When solid Zr(C5H5)2(CH6B)Cl (CH6B has SMILES [BH3-]C) (P21/c phase, molecular solid, 8 formula units in each primitive cell) is calculated with rev-vdW-DF2 (remark: this method missed its lab check on differences between like compounds; this functional's sublimation energies depend on the pseudopotentials), the energy of sublimation in the static-lattice approximation is 119.4 kJ mol⁻¹, the sublimation enthalpy at 298 K, estimated as the static lattice energy magnitude minus 2RT is 114.5 kJ mol⁻¹, the negative of the intermolecular lattice energy is 123.2 kJ mol⁻¹ and the energy change on relaxing an isolated molecule from its crystal geometry is -3.7 kJ mol⁻¹.
When an O atom (bonded to 1 Ga and 2 Zn; to 1 Ga and 3 Zn without the defect; 1.58 Å from the defect) at an O vacancy holding two H (charge +2; as one H on metal and a hydroxyl; the missing O was bonded to 1 Ga and 3 Zn; nearest metals Zn at 1.7 Å, Zn at 2.0 Å, Zn at 2.9 Å, Ga at 3.0 Å and Zn at 3.1 Å) in a-GaZnO (Ga:Zn = 1:2) is calculated with HSE06 on r2SCAN geometries (remark: such values missed their lab check; a learned potential made the glass; includes a lasting rearrangement of the glass), the C_Q(¹⁷O) is -3.16 MHz.